Compound & Case & Functional & Remark & Electron affinity χ [eV] \\
\hline
LiBiBr$_{4}$ & ultrathin sheet, -0.5% in-plane biaxial strain & DFT (PBE) & - & 4.5 \\
Sb$_{2}$SeTe$_{2}$ & ultrathin sheet, +1.5% in-plane biaxial strain & PBE+D3(BJ) & doubtful & 4.3 \\
As$_{2}$S$_{3}$ & ultrathin sheet & TPSS & - & 4.3 \\
Ge2BiSb3Te8 & sheet, +2.25% biaxial strain in its plane & PBE0@PBE & doubtful & 4.2 \\
GaGe2SbS5 & sheet, on the lattice of ScGe2SbS5 & DFT (PBE) & doubtful & 4.6 \\
MoSSe & ultrathin sheet & DFT (LDA) & - & 4.2 \\
Sn2STe & sheet, +1% biaxial strain in its plane & HSE06@PBE & - & 3.4 \\
Mo$_{3}$Se$_{5}$S & ultrathin sheet & HSE03 & doubtful & 4.0 \\